DFT results

compound & space group & system & method & result & experiment \\
\hline
SnGe7Si4 & P3m1 & - & PET-MAD-S 1.6 (machine-learned potential) & bulk modulus B_0 68 GPa & - \\
ordered Ba₀.₅Sr₀.₅Ag₂S₂ & C2/m & - & PET-OMAD-S (machine-learned potential) & Hill shear modulus 20.26 GPa; Young's modulus (Voigt–Reuss–Hill average) 54.57 GPa; largest normal-mode wavenumber at the simulation cell's Brillouin-zone center 264.8 cm-1; SrAg₂S₂–BaAg₂S₂ mixing energy (P3̄m1 endmembers as reference) 6.233 meV atom⁻¹; polycrystalline Poisson's ratio ν (Hill average) 0.347; polycrystalline longitudinal elastic wave velocity v_l 3.831 km/s & - \\
TiNb₂Al₉ & Fmmm & at 10 GPa & r2SCAN meta-GGA & largest Ti–ligand distance in the first coordination shell 2.808 angstrom; volume change -6.548 % & - \\
ordered Cd₀.₆Hg₀.₄Se & I4̄m2 & ε_[100] = -1%, uniaxial & HSE06 hybrid DFT & computed energy gap 0.68 eV & - \\
Cr₃Si & Fm3̄m & - & MACE-MPA-0 (machine-learned potential) & formation energy per atom -0.17 eV/atom & Cr3Si (Pm-3n): formation enthalpy = -138 kJ/mol (298 K) \\
Rb₃La₃S₃Te₂Se & Cm & - & HISS & polycrystalline transverse sound velocity 2.129 km/s; elastic Debye temperature θ_D 216.3 K & - \\
Sc4S & R-3m & - & MACE-MPA-0 (machine-learned potential) & C44 25.79 GPa; polycrystalline Poisson's ratio ν (Hill average) 0.303; polycrystalline longitudinal elastic wave velocity v_l 5.470 km/s; polycrystalline transverse sound velocity 2.910 km/s; elastic Debye temperature θ_D 342.6 K & - \\
VCuAl & P4/nmm & - & MACE-MPA-0 (machine-learned potential) & formation energy per atom -0.21 eV/atom & - \\